DFT results

At the r²SCAN ΔSCF on r²SCAN+rVV10 geometries level, a surface Ru atom (bonded to H and 9 Ru, and to S of the adsorbate; 1.2 Å below the adsorbate-free surface's top heavy atom) beside the adsorbed product of the step H2S → SH* + H* (H2S dissociates at a bond to H) on O(2×2)/Ru(0001) surface with hcp-site O at 1/4 ML coverage (surface coverage 0.99 nm⁻²) (remark: the product may have lower forms) shows a core-level Ru 3d5/2 binding energy (from the Fermi level, calibrated to one measured line) of 279.81 eV, a core-level Ru 3d5/2 binding-energy shift (relative to the substrate's own line) of -0.18 eV, an initial-state part of the Ru 3d5/2 shift (relative to the substrate's own line) of -0.17 eV and a final-state (screening) part of the Ru 3d5/2 shift (relative to the substrate's own line) of -0.01 eV.
According to PBEsol ΔSCF on r²SCAN+rVV10 geometries, a surface Ru atom (bonded to H, 6 Al and 4 Ru; level with the adsorbate-free surface's top heavy atom) beside reacted (benzene)(1,3-cyclohexadiene)ruthenium (split into C12H13Ru (on Al and Ru) and H (on Ru)) on bare RuAl(110) surface (surface coverage 1.00 nm⁻²) (remark: its lab check passed, but had no case like this; its calibration, in a metal, may not carry over; other products may be lower) has a core-level Ru 3d5/2 binding energy (from the Fermi level, calibrated to one measured line) of 278.63 eV.